Calculated properties

Q: What does rev-vdW-DF2 give for an ordered monolayer of the amine C8H19N (R-NH2 → RNH2*, R = octyl) on clean monoclinic ZrO₂(001) (coverage 3.73 molecules nm⁻², 1 per surface cell) (remark: this kind of calculation missed its lab check; such changes were mostly too negative; the surface may rebuild to a lower form)?
A: The change in work function after coating, taken as the vacuum-level step with band bending neglected is -2.33 eV.

Q: What does r2SCAN+rVV10 on rev-vdW-DF2 geometries give for an ordered monolayer of the phosphonic acid C12H27O3P (R-PO(OH)2 → RPO3H* + ½ H2, R = dodecyl) on bare WC(0001), ending in W (3.42 molecules per nm², 1 per cell) (remark: this kind of calculation missed its lab check; such changes were mostly too negative)?
A: The work function difference (coated minus uncoated) is -2.70 eV.

Q: What does r2SCAN+rVV10 on rev-vdW-DF2 geometries give for an ordered monolayer of the carboxylic acid C9H18O2 (R-COOH → RCOO* + ½ H2, R = octyl) on clean β-Mo₂N(001) slab (coverage 3.69 molecules nm⁻², 2 per surface cell) (remark: this kind of calculation missed its lab check; r2SCAN+rVV10's magnetism here may be an artefact; such changes were mostly too negative)?
A: The work function difference (coated minus uncoated) is -0.82 eV.

Task: estimate the optB88-vdW on rev-vdW-DF2 geometries result for an ordered monolayer of the sulfonic acid C6H6O3S (R-SO3H → RSO3* + ½ H2, R = phenyl) on uncoated TiN(100) substrate (coverage 3.2 molecules nm⁻², 2 per surface cell) (remark: this kind of calculation missed its lab check; such changes were mostly too negative; noisy by about 0.05 eV).
Answer: work function difference (coated minus uncoated) 0.53 eV

Q: What does optB88-vdW on rev-vdW-DF2 geometries give for an ordered monolayer of the thiol C6H6S (R-SH → RS* + ½ H2, R = phenyl) on bare Rh(111) substrate (coverage 3.22 molecules nm⁻², 1 per surface cell) (remark: this kind of calculation missed its lab check; such changes were mostly too negative; noisy by about 0.05 eV)?
A: The work function difference (coated minus uncoated) is -1.56 eV.

Q: What does optB88-vdW on rev-vdW-DF2 geometries give for an ordered monolayer of the alcohol C4H10O (R-OH → RO* + H*, R = butyl, H* on a surface anion) on uncovered (0001) surface of the hexagonal phase of La₂O₃ (coverage 2.99 molecules nm⁻², 2 per surface cell) (remark: this kind of calculation missed its lab check; such changes were mostly too negative; includes a rearrangement of the surface)?
A: The change in work function after coating, taken as the vacuum-level step with band bending neglected is -1.08 eV.

Q: What does optB88-vdW on rev-vdW-DF2 geometries give for an ordered monolayer of the phosphonic acid C4H11O3P (R-PO(OH)2 → RPO3H* + ½ H2, R = butyl) on bare Nb(110) substrate (coverage 4.34 molecules nm⁻², 1 per surface cell) (remark: this kind of calculation missed its lab check; such changes were mostly too negative; noisy by about 0.05 eV)?
A: The work function difference (coated minus uncoated) is -2.32 eV.

Task: estimate the optB88-vdW on rev-vdW-DF2 geometries result for an ordered monolayer of the phosphonic acid C8H19O3P (R-PO(OH)2 → RPO3H* + H*, R = octyl, H* on a surface anion) on adsorbate-free rutile-type SnO₂(110) (coverage 2.33 molecules nm⁻², 1 per surface cell) (remark: this kind of calculation missed its lab check; sensitive to the slab's thickness; such changes were mostly too negative; protons moved, so the layer isn't quite the equation's product).
Answer: change in work function after coating, taken as the vacuum-level step with band bending neglected -1.25 eV

Task: estimate the optB88-vdW on rev-vdW-DF2 geometries result for an ordered monolayer of the amine C18H39N (R-NH2 → RNH2*, R = octadecyl) on bare (1-102) surface of α-Al₂O₃ (coverage 2.74 molecules nm⁻², 2 per surface cell) (remark: this kind of calculation missed its lab check; such changes were mostly too negative).
Answer: change in work function after coating, taken as the vacuum-level step with band bending neglected -1.84 eV

Task: estimate the r2SCAN+rVV10 on rev-vdW-DF2 geometries result for an ordered monolayer of the alkyne C20H38 (R-C≡CH → RCC* + ½ H2, R = octadecyl) on bare Al(111) (4.84 molecules per nm², 1 per cell) (remark: this kind of calculation missed its lab check; such changes were mostly too negative; a thicker slab binds a little more weakly).
Answer: work function difference (coated minus uncoated) -1.58 eV

Q: What does rev-vdW-DF2 give for an ordered monolayer of the sulfonic acid C12H26O3S (R-SO3H → RSO3* + ½ H2, R = dodecyl) on bare Ta(110) substrate (coverage 4.35 molecules nm⁻², 1 per surface cell) (remark: this kind of calculation missed its lab check; such changes were mostly too negative; its size may be too small, as electrons can leak through the layer)?
A: The work function difference (coated minus uncoated) is -3.47 eV.

Q: What does r2SCAN+rVV10 on rev-vdW-DF2 geometries give for an ordered monolayer of the alkyne C8H6 (R-C≡CH → RCC* + ½ H2, R = phenyl) on bare Cu(100) substrate (coverage 3.94 molecules nm⁻², 2 per surface cell) (remark: this kind of calculation missed its lab check; such changes were mostly too negative)?
A: The work function difference (coated minus uncoated) is -1.37 eV.